First-principles data

PBEsol run on monoclinic Al₆Co₅Ni(100) surface in P2/m, No. 10, 12.0 Å thick film finished: electron work function = 4.91 eV
PBEsol run on tetragonal Au₂NSr₄(100) surface in I4/mmm, No. 139, 12.6 Å thick film finished: mean nearest-neighbour distance = 2.698 angstrom, vertical distance between the film's topmost and bottommost nuclei = 10.66 angstrom, shortest nearest-neighbor distance = 2.416 angstrom
N12 run on orthorhombic BiMg₆Sn₅(001) surface in Immm, No. 71, 21.7 Å thick film finished: DOS near E_F (about ±0.2 eV) = 0.482 states/eV per atom
PBEsol run on monoclinic Au₄Bi₃In₄Sb in Cm, No. 8, neutral point defect V_Au (next to 4 Bi, 3 In and 1 Sb), supercell size: 36 atoms, reference: pure elements finished: defect formation enthalpy ΔH_f = 0.62 eV
r2SCAN run on hexagonal C₂CuSbSc₄ in P-6m2, No. 187, point defect As_Sb, substitution level 1/4 finished: DOS near E_F (about ±0.4 eV) = 0.492 states/eV per atom
HSE06 run on orthorhombic BCo₂Fe(010) surface in Pnma, No. 62, 6.5 Å thick film (remark: doubtful: it includes the strain energy of another functional's geometry) finished: specific surface energy = 2.33 J m⁻²
PBEsol run on tetragonal AlGeSc in P4/nmm, No. 129 finished: bulk modulus K = 91 GPa
r2SCAN run on tetragonal plumbic oxide (PbO₂) in I4/m, No. 87 finished: formation energy per atom = -0.92 eV per atom [experiment: PbO2 (plattnerite, P42/mnm): formation enthalpy -277.4 kJ/mol (298.15 K)]
PBEsol+D3 run on Al6AsSb5 in C2, (100) surface, 6.4 Å film finished: electron affinity (EA) = 4.97 eV
HSE06 run on Ag2AlGaSSe3 in P1 finished: Ag₂Al₂SSe₃–Ag₂Ga₂SSe₃ mixing energy (C2 endmembers as reference) = 1.127 meV/atom
r2SCAN+rVV10 run on tetragonal Ir₄Mg(110) surface in I4/m, No. 87, 4.3 Å thick film finished: specific surface energy = 3.10 J m⁻²
HSE06 run on rhombohedral AsH₃K₃Na₃P₂ in R3, No. 146 finished: direction-averaged hole mass m_h (harmonic mean) = 0.920 m₀, KNaPH–KNaAsH mixing energy (P3m1 endmembers as reference) = 0.646 meV/atom
AM05 run on Hf3Zr3GaBi2 in P-62m finished: atomic volume = 21.7 Å3/atom
HSEsol run on monoclinic Al₃Ga₂N₅(001) surface in C2/m, No. 12, 9.2 Å thick film (remark: doubtful: it includes the strain energy of another functional's geometry) finished: specific surface energy = 2.27 J m⁻²
r2SCAN+D3(BJ) run on MgB2F8 in C2/m, neutral F vacancy (site 1 of 3), 33-atom cell finished: calculated largest gap near E_F = 4.431 eV, calculated E_LUMO − E_HOMO = 2.844 eV
PBEsol run on orthorhombic AsGa₄InSb₄(100) surface in Imm2, No. 44, 6.5 Å thick film finished: specific surface energy = 0.57 J m⁻²
PBEsol run on monoclinic Mg₄Ni₅Sn₆ in Cm, No. 8 finished: DOS near E_F (about ±0.4 eV) = 0.467 states/eV per atom
BEEF-vdW run on Hf2GeSb in R3m, neutral Ge vacancy, 28-atom cell finished: DOS near E_F (about ±0.4 eV) = 0.529 states/eV per atom
mBEEF run on monoclinic Ag₂GeIn₂O₆(110) surface in C2/m, No. 12, 9.4 Å thick film finished: electron affinity (EA) = 4.18 eV
MS1 run on hexagonal CNTa₂ in P-6m2, No. 187 (remark: doubtful: it includes the strain energy of another functional's geometry) finished: formation energy per atom = -0.62 eV per atom
BEEF-vdW run on monoclinic Ag₂Al(100) surface in C2/c, No. 15, 14.2 Å thick film finished: DOS near E_F (about ±0.2 eV) = 0.293 states/eV per atom
LDA run on Ir in R-3m, (10-11) surface, 11.7 Å film finished: DOS near E_F (about ±0.2 eV) = 1.273 states/eV per atom
HSEsol run on Mg2IrCuO6 in R3, Ni substituting for Cu, 1 in 4 (remark: doubtful: the cells may be in different spin or electronic states, so their differences needn't come from the stated change) finished: DOS near E_F (about ±0.4 eV) = 0.011 states/eV per atom
r2SCAN run on monoclinic InN₆Sc₃Y₂ in C2, No. 5, neutral point defect Y_Sc (site 1 of 3), 36-atom supercell finished: average outward relaxation of the first-neighbor shell around the defect = 0.069 angstrom, greatest distance moved by any host atom = 0.071 angstrom